Simulation summary

SrCuPtGa2 [I-4m2, tetragonal]; PBEsol (remark: without LO-TO splitting); top zone-centre optical mode 219 cm⁻¹
CaSnSeO6 [P312, trigonal]; PBEsol (remark: without LO-TO splitting); top zone-centre optical mode 660 cm⁻¹